Calculated properties

GGA-PBEsol gives a (010) slab of CdZn3S3Se (No. 8) (5.9-Å-thick slab) a surface energy of 0.4 J m-2.

r²SCAN predicts that a (010) slab of Y6N5F (No. 12) (15.5-Å-thick slab) has a surface energy of 2.6 J m-2.

HSE gives a (11-20) slab of Hf2CBi (No. 194) (3.4-Å-thick slab) (remark: doubtful: it includes the strain energy of another functional's geometry) a surface energy of 1.3 J m-2.

r²SCAN+SOC gives a (110) slab of CuZnBi (No. 216) (10.9-Å-thick slab) (remark: doubtful: it includes the strain energy of another functional's geometry) a surface energy of 0.5 J m-2.

r²SCAN predicts that a (100) slab of Ba2MgB2S6 (No. 12) (14.9-Å-thick slab) has a surface energy of 0.5 J m-2.

HSE gives a (100) slab of FePt2Ni (No. 119) (7.4-Å-thick slab) (remark: doubtful: it includes the strain energy of another functional's geometry) a surface energy of 2.0 J m-2.

GGA-PBEsol predicts that the (100) surface of TiMoN (P4/nmm) (7.6 Å film) has a surface energy of 2.9 J m-2.

GGA-PBEsol predicts that the (001) surface of beta-OsP4 (P-1) (18.7 Å film) has a surface energy of 1.9 J m-2.

GGA-PBEsol gives a (10-10) slab of AuBi (No. 194) (15.9-Å-thick slab) a surface energy of 0.6 J m-2.

HSE predicts that a (100) slab of MgZn2S2Se (No. 44) (7.8-Å-thick slab) has a surface energy of 0.4 J m-2.

LDA predicts that a (001) slab of LaAl3O6 (No. 15) (10.9-Å-thick slab) (remark: doubtful: it includes the strain energy of another functional's geometry) has a surface energy of 1.8 J m-2.

GGA-PBEsol gives the (100) surface of Ca2CdAsSb (Cmc21) (4.4 Å film) a surface energy of 0.7 J m-2.